| crystal | space group | case | functional | result |
|---|---|---|---|---|
| C1 Si1 | #216 | knocked-on carbon atom, one 20.6 eV recoil event along [0.17 -1 0.01] in a 184-atom cell at 0 K, 4-fold coordinated by Si, launched 48° from the vector to a bonded neighbour, initial line of flight passing 0.7 Å from the C atom 4.3 Å ahead | r2SCAN molecular dynamics | PKA displacement at t = 25.39 fs 2.61 angstrom; PKA displacement at t = 35.58 fs 2.77 angstrom; PKA displacement at t = 54.04 fs 3.01 angstrom; PKA displacement at t = 81.94 fs 3.14 angstrom; PKA displacement at t = 120.74 fs 3.49 angstrom; PKA displacement at t = 180.21 fs 3.80 angstrom |
| Si3N4 | - | recoiling N atom, β-Si3N4 structure, on a threefold axis, bonded to 3 Si, 182-atom cell at 0 K, kicked along [-0.81 1 -0.19 -0.42], 18° from pointing at a bonded neighbour, on a line that passes 0.6 Å from the Si atom 1.6 Å ahead, one trajectory after a recoil of 32.6 eV | r2SCAN molecular dynamics | PKA displacement at t = 2.66 fs 0.54 angstrom; PKA displacement at t = 3.75 fs 0.71 angstrom; PKA displacement at t = 5.68 fs 0.88 angstrom; PKA displacement at t = 8.24 fs 0.99 angstrom; PKA displacement at t = 11.95 fs 1.20 angstrom; PKA displacement at t = 17.44 fs 1.53 angstrom |